PET-OMat-S (machine-learned potential) predicts that YHg2Ga2 (I4/mmm) (remark: without LO-TO splitting) has a highest Γ-point phonon frequency of 158 cm-1.

LC-ωPBE gives trigonal SrSiTaVO₈ (P3, no. 143) a computed Eg^dir of 10.21 eV.

PET-OMat-S (machine-learned potential) predicts that thortveitite-type V₂Mn₂O₇ has a softest optical mode frequency at q = 0 (negative if unstable) of 30.75 cm-1.

HSEsol gives PbHg3Te4 (R3m) a computed band gap of 0.5 eV.